formula, space group, system, theory, net spin moment of the cell [μB], largest spin moment on one atom [μB], "largest orbital moment on one atom, in size [μB]"
ilmenite-type O₃SiZn, "R-3, no. 148", "Co_Zn center, site fraction 1/8", PBEsol+SOC, 2.996, 2.560, 0.148